Simulation summary

1. monoclinic Pb$_{2}$BiNbO$_{6}$ (C2/m): MACE-MPA-0 (machine-learned potential) compression modulus 116 GPa
2. monoclinic AlInB$_{8}$P$_{6}$Sb$_{4}$ (Pm), -1% uniaxial strain along [010]: M06-SX computed energy band gap 0.67 eV
3. B2 MoW: GW (G₀W₀@PBEsol) N(E) within ~0.2 eV of E$_{F}$ 0.530 states/eV per atom, average band velocity magnitude at E$_{F}$ 6.534 10⁵ m/s
4. Mo2VSe2Te4 (P3m1): rev-vdW-DF2 formation energy from the elements -0.38 eV/atom
5. monoclinic HfZrS$_{2}$Se$_{2}$ (P2/m): vdW-DF2 computed energy band gap 0.67 eV
6. triclinic C$_{9}$H$_{6}$AuClN$_{3}$PS$_{3}$ (P-1), at 6 GPa: r2SCAN+D4 (remark: doubtful) average electron effective mass 3.49 m₀
7. cubic FeRh$_{2}$In (Fm-3m): PBEsol cell length a 6.165 Å, D$_{calc}$ 10.67 g/cc, mean NN distance 2.669 Å
8. GdCoGe3 (I4mm): HSE06 net spin moment 1.39 μB/atom
9. CoNi2Sb8 (P-1): HSE06 (remark: doubtful: it includes the strain energy of another functional's geometry) formation energy from the elements 0.00 eV/atom
10. tetragonal TiFe$_{4}$Al$_{8}$ (I4/mmm), at 5 GPa: r2SCAN (remark: doubtful) stiffness matrix element C13 58.07 GPa, stiffness matrix element C33 339.2 GPa, stiffness matrix element C44 76.70 GPa, maximum local spin moment 1.797 Bohr magnetons, polycrystalline Poisson's ratio ν (Hill average) 0.225, longitudinal sound speed in the polycrystalline material 7.795 km s⁻¹
11. Co3CuNi4 (P4/mmm): PBEsol atomic volume 10.5 A^3/atom
12. InSiS3 (P-31m), +2% uniaxial strain along [1-100]: MACE-MPA-0+D3(BJ) (machine-learned potential) atomic volume 21.8 A^3/atom
13. MnFeGe2 (P4/mmm): PBEsol+SOC N(E) within ~0.2 eV of E$_{F}$ 0.775 states/eV per atom, maximum local spin moment 0.836 Bohr magnetons, magnitude of the largest atomic orbital magnetic moment 0.015 Bohr magnetons
14. monoclinic GaBr$_{2}$I (C2/m): DD-RSH-CAM computed direct gap E$_{g}$,dir 3.748 eV
15. tetragonal Nb$_{3}$Pd$_{2}$ (I4/mmm): PET-OMAD-S (machine-learned potential) compression modulus 195 GPa
16. rhombohedral CdInAsTe (R3m): PBEsol stiffness matrix element C44 16.31 GPa, polycrystalline Poisson's ratio ν (Hill average) 0.322, longitudinal sound speed in the polycrystalline material 3.562 km s⁻¹, transverse sound velocity v$_{t}$ of the polycrystalline aggregate 1.825 km s⁻¹, θ$_{D}$ from the mean sound velocity 193.6 K